{"formula": "TlMgPr", "sg": "#189", "xc": "r²SCAN", "volume [Å³/atom]": 27.6}